Simulation summary

* ZrSn2S4Se2 in #8, (010)-plane biaxial strain: -0.75%: r²SCAN50 calculated smallest direct gap 4.047 eV
* Pd2GeSi in #99: GGA-PBEsol formation energy -0.50 eV/atom
* Ru3NiAl4 in Pmmm: OFR2 volume 12.9 Å³/atom
* InAl3N4 in P3m1: HSE calculated smallest direct gap 2.595 eV
* GeSnS2 in #38: r²SCAN+rVV10 density 4.834 g/cm³, mean distance to the nearest neighbour 2.469 Å, lattice constant a 3.951 Å, lattice constant b 3.967 Å, lattice constant c 11.20 Å, mean distance from the Ge site to its 5 nearest neighbours 2.710 Å
* Hf4SiC2As in P-6m2: PET-OMat-S (machine-learned potential) (remark: without LO-TO splitting) highest zone-center phonon frequency 551 cm-1
* Sc2AgSi2 in #127: MS0 volume 17.8 Å³/atom
* SrZn2GaGe in Fmm2: HSE volume 20.5 Å³/atom